Computed values

According to transition-state theory on rev-vdW-DF2//r2SCAN+rVV10, the reaction HfCl4 → HfCl3* + Cl* at a full inhibitor layer of butanethiol (bound by BuSH → C4H9S* + ½ H2; 5.7 per nm²) on O-precovered Ru(0001) (θ = 0.25 ML, hcp hollows, 2×2 structure) (surface cell area 1.76 nm², p = 10 Pa) (remark: not checked against measurements; the inhibitors move aside, over an unknown barrier; the top may be a constrained point on the way into the layer; with estimated vibrations) has a common logarithm of the forward reaction rate coefficient (per second, from the adsorbed state) at 250 °C of -13.1.